formula & space group & functional & result \\
\hline
C13H11NO4 & P-1 & r2SCAN+rVV10 & m$_h$* (10° from b) 6.7 m₀; hole eff. mass (22° from bc-plane normal) 24 m₀; hole mass 9° off [10$\bar{1}$] 40 m₀ \\
Na$_2$Sc$_2$TiSe$_6$ & C2/m & r²SCAN & hole eff. mass (b direction) 0.28 m₀; a-axis hole effective mass 0.35 m₀; m$_h$* (⊥ ab plane) 9.8 m₀ \\
K$_2$InGaBr$_4$ & P2/m & r2SCAN+rVV10 & hole mass 4° off the ab-plane normal 2.4 m₀; m$_h$ at 4° to [100] 6.1 m₀; hole eff. mass (b direction) 6.6 m₀ \\
manganese(III) hydrogen diphosphate & P2$_1$/c & r2SCAN+U & hole effective mass m$_h$* at 3° from [001] 20 m₀; hole eff. mass (b direction) 44 m₀ \\
BaZnPF & P4/nmm & r²SCAN & effective mass of holes in the a–b plane 0.41 m₀ \\
SrHgNpI$_6$ & P312 & r2SCAN+rVV10 & effective mass of holes in the a–b plane 1.4 m₀; effective hole mass along the crystallographic c axis 3.3 m₀ \\
CrHfF$_6$ & I4/mmm & r2SCAN+U & effective mass of holes in the a–b plane 16 m₀; effective hole mass along the crystallographic c axis 1.1 m₀ \\
BaWN$_3$ & P2 & r²SCAN & hole mass 2° off the ab-plane normal 1.0 m₀; m$_h$ at 2° to [100] 3.5 m₀; hole eff. mass (b direction) 6.9 m₀ \\
BaAl4O7 & C2/c & r²SCAN & effective hole mass along the crystallographic c axis 0.64 m₀ \\
aluminium monoselenide & P$\bar{6}$m2 & r2SCAN+rVV10 & effective mass of holes in the a–b plane 3.2 m₀; effective hole mass along the crystallographic c axis 0.21 m₀ \\
NiSc$_2$NpO$_8$ & C2/m & r2SCAN+U & hole eff. mass (b direction) 2.2 m₀; hole mass 22° off the ab-plane normal 2.3 m₀; hole mass 18° off [10$\bar{1}$] 15 m₀ \\
TlPbSCl & P3m1 & r2SCAN+rVV10 & effective mass of holes in the a–b plane 0.77 m₀; effective hole mass along the crystallographic c axis 0.26 m₀ \\
TeSe$_2$ & P$\bar{3}$m1 & r2SCAN+rVV10 & effective mass of holes in the a–b plane 0.34 m₀; effective hole mass along the crystallographic c axis 0.33 m₀ \\
C7H9NO4S & P-1 & r2SCAN+rVV10 & hole effective mass m$_h$* at 10° from [001] 2.2 m₀; hole mass 14° off the (010) normal 11 m₀; hole eff. mass (6° from bc-plane normal) 17 m₀ \\
K$_6$BrCl$_5$ & C2/m & r2SCAN+rVV10 & hole mass 10° off [101] 6.9 m₀; hole eff. mass (b direction) 9.2 m₀; hole mass 10° off [10$\bar{1}$] 9.3 m₀ \\
Mn$_3$CrP$_6$Te$_2$O$_{24}$ & P1 & r2SCAN+U & hole effective mass m$_h$* at 13° from [001] 7.7 m₀; m$_h$ at 10° to [100] 31 m₀ \\
Cs$_2$AsTe$_3$ & P2$_1$/c & r2SCAN+rVV10 & hole effective mass m$_h$* at 13° from [001] 0.85 m₀; hole eff. mass (b direction) 1.7 m₀; hole eff. mass (13° from bc-plane normal) 4.0 m₀ \\
SiH$_2$Cl$_2$ & Fdd2 & r2SCAN+rVV10 & effective hole mass along the crystallographic c axis 1.3 m₀; hole eff. mass (b direction) 1.6 m₀; a-axis hole effective mass 3.2 m₀ \\
iron(III) oxychloride & Pmmn & r2SCAN+U+rVV10 & a-axis hole effective mass 0.47 m₀; effective hole mass along the crystallographic c axis 4.7 m₀; hole eff. mass (b direction) 14 m₀ \\
ErMoB4 & Pbam & r²SCAN & effective hole mass along the crystallographic c axis 0.21 m₀; a-axis hole effective mass 0.78 m₀; hole eff. mass (b direction) 2.6 m₀ \\
InGeS$_3$ & P$\bar{3}$1m & r2SCAN+rVV10 & effective mass of holes in the a–b plane 2.5 m₀; effective hole mass along the crystallographic c axis 0.61 m₀ \\
Mg$_2$Ti$_3$O$_8$ & P6$_3$mc & r²SCAN & effective mass of holes in the a–b plane 5.8 m₀; effective hole mass along the crystallographic c axis 6.8 m₀ \\
C$_{12}$H$_{14}$N$_2$S$_6$ & P$\bar{1}$ & r2SCAN+rVV10 & hole mass 14° off [110] 1.6 m₀; hole mass 15° off [1$\bar{1}$0] 6.0 m₀ \\
Ta$_4$Ni$_5$Sn$_5$ & I$\bar{4}$ & r²SCAN & effective mass of holes in the a–b plane 2.9 m₀; effective hole mass along the crystallographic c axis 0.92 m₀ \\
BaAg$_2$Te$_2$ & Pnma & r2SCAN+rVV10 & hole eff. mass (b direction) 0.22 m₀; a-axis hole effective mass 1.2 m₀; effective hole mass along the crystallographic c axis 1.9 m₀ \\
hafnium molybdate & P$\bar{3}$m1 & r2SCAN+rVV10 & effective mass of holes in the a–b plane 3.9 m₀; effective hole mass along the crystallographic c axis 4.6 m₀ \\
K$_2$FeF$_5$ & C2/m & r2SCAN+U & hole eff. mass (b direction) 25 m₀ \\
Sr3CoIrO6 & C2/c & r2SCAN+U & hole eff. mass (16° from bc-plane normal) 2.8 m₀; hole eff. mass (b direction) 5.5 m₀; hole effective mass m$_h$* at 16° from [001] 6.7 m₀ \\
KAtO$_3$ & R3m & r²SCAN & effective mass of holes in the a–b plane 0.38 m₀; effective hole mass along the crystallographic c axis 0.26 m₀ \\
Zn$_3$Si$_4$O$_{10}$(OH)$_2$ & P$\bar{1}$ & r2SCAN+rVV10 & m$_h$ at 5° to [100] 2.6 m₀; hole mass 10° off the (010) normal 4.7 m₀ \\
Rb2K2PdO4 & C2/m & r²SCAN & a-axis hole effective mass 9.1 m₀; hole eff. mass (b direction) 17 m₀ \\
Ca$_2$SnBr$_6$ & P$\bar{3}$1m & r2SCAN+rVV10 & effective mass of holes in the a–b plane 1.4 m₀; effective hole mass along the crystallographic c axis 0.98 m₀ \\